We ran DD-PBE0 on HSE06 geometries on a Zn substitutional in cubic diamond (carbon) (charge 0, spin 1, about C2v symmetry, nucleus: C with 4 C at 1.54 to 1.55 Å, 2.53 Å from the atom with the most spin, mean of 2 alike) and found that its isotropic ¹³C hyperfine coupling constant is 3.07 MHz, its anisotropic ¹³C HFC A_aniso (A∥ = A_iso + 2A_aniso) is -0.53 MHz and its local spin population from Voronoi analysis is 0.011 electrons.